{"compound": "CsCl-type IrAl", "system": "Ge_{Al}, with 6.25% germanium", "method": "PBEsol", "remark": "doubtful", "DOS near EF (about ±0.4 eV) [states/eV per atom]": 0.356}